Computed values

formula & system & method & remark & quadrupole coupling C_Q of ⁷¹Ga [MHz] & field-gradient asymmetry η \\
\hline
InGaZnO$_4$ (amorphous) & Ga atom (with a share of the trapped electrons; neighbours O at 1.88, 1.99, 2.09 and 2.11 Å; nearest metal Zn at 2.41 Å; 4.67 Å from the defect) at interstitial H (charge -1; as a hydroxyl; nearest metals Zn at 2.5 Å, Zn at 2.6 Å, In at 2.6 Å, In at 2.8 Å and Ga at 2.9 Å) & DFT-r2SCAN & such values missed their lab check; a learned potential made the glass; metals trap two of the electrons, and in HSE06 such forms are almost never as stable as charge +1; includes a lasting rearrangement of the glass & -23.8 & 0.20 \\